the gas-phase reaction SbMe2(NEt2) → SbMe2 + NEt2 was studied in a collision-limit estimate on CCSD(T)//PBE0-D3(BJ) (remark: not checked against measurements), where its log10 of an upper bound on the high-pressure rate constant in s⁻¹ (200 °C) equals -5.0, its log10 of an upper bound on the high-pressure rate constant in s⁻¹ (300 °C) equals -0.8 and its log10 of an upper bound on the high-pressure rate constant in s⁻¹ (400 °C) equals 2.2.